SiHOC(CH3)(CHC(CH3)(O))* → acac* + SiH* on Pt(111), acac: acetylacetonate; rev-vdW-DF2; O–Si distance in the transition state, breaking bond: 2.46 Å; magnitude of the TS imaginary frequency with the slab atoms held fixed: 55 cm^-1; net atomic Bader charges summed over the adsorbate in the transition state: 1.26 e; ZPE correction to the forward barrier: -0.05 eV
bond-breaking step SiIOH* → OH* + SiI* on the Mo/Si-terminated (110) slab of tetragonal MoSi2; rev-vdW-DF2; O–Si distance in the transition state, breaking bond: 2.02 Å; magnitude of the TS imaginary frequency with the slab atoms held fixed: 66 cm^-1; net atomic Bader charges summed over the adsorbate in the transition state: -0.78 e; ZPE correction to the forward barrier: -0.03 eV